Simulation summary

r²SCAN gives O9P3Sc (Cc) a high-frequency dielectric constant of 2.63, a minimum optical phonon frequency at q = 0 of 54 1/cm, a highest zone-centre vibrational frequency including the LO shift of 1336 1/cm and a mean infrared-active phonon frequency of 353 1/cm.
HSE predicts that Mg4Ta2O9 (P21/c) has a high-frequency dielectric constant of 3.75, a minimum optical phonon frequency at q = 0 of -78 1/cm and a highest zone-centre vibrational frequency including the LO shift of 848 1/cm.
r²SCAN predicts that Cu2HgSiSe3S (Cm) has a high-frequency dielectric constant of 10.46, a minimum optical phonon frequency at q = 0 of 34 1/cm, a highest zone-centre vibrational frequency including the LO shift of 481 1/cm and a Pekar factor 1/ε∞ − 1/ε_0 of 0.0312.
r²SCANh predicts that huntite-type B4Ga3O12Y has a high-frequency dielectric constant of 3.22, a minimum optical phonon frequency at q = 0 of 48 1/cm and a highest zone-centre vibrational frequency including the LO shift of 1462 1/cm.
r²SCAN gives Mg3MoO6 (R3) a high-frequency dielectric constant of 4.27.
r²SCANh predicts that thortveitite-type Cd2As2O7 (C2/m) has a high-frequency dielectric constant of 3.25, a minimum optical phonon frequency at q = 0 of -32 1/cm and a highest zone-centre vibrational frequency including the LO shift of 1019 1/cm.
r²SCAN predicts that Bi4GeTe7 (P-3m1) has a high-frequency dielectric constant of 27.22.
r²SCANh gives NaErMo2O8 (I-4) a high-frequency dielectric constant of 3.83, a minimum optical phonon frequency at q = 0 of 114 1/cm and a highest zone-centre vibrational frequency including the LO shift of 939 1/cm.
r²SCAN0 predicts that monoclinic Dy2O3 (C2/m) has a high-frequency dielectric constant of 3.74, a minimum optical phonon frequency at q = 0 of 72 1/cm and a highest zone-centre vibrational frequency including the LO shift of 653 1/cm. When Dy2O3 (phase not stated) is measured, the electronic permittivity is 3.42 (optical-region permittivity, evaporated thin film, amorphous or polycrystalline).
HSE06+D3 predicts that chalcopyrite AgGaTe2 has a high-frequency dielectric constant of 8.72, a minimum optical phonon frequency at q = 0 of 27 1/cm and a highest zone-centre vibrational frequency including the LO shift of 232 1/cm. In the lab, it shows an electronic permittivity of 11.86 (in the basal plane, 300 K).
r²SCAN gives Ba2HfO4 (I4/mmm) a high-frequency dielectric constant of 4.07, a minimum optical phonon frequency at q = 0 of 86 1/cm, a highest zone-centre vibrational frequency including the LO shift of 640 1/cm, a mean infrared-active phonon frequency of 138 1/cm and a lowest principal static relative permittivity of 18.6.
HSE06, on the structure from r²SCAN+U predicts that O4WZr (I41/amd) has a high-frequency dielectric constant of 5.42.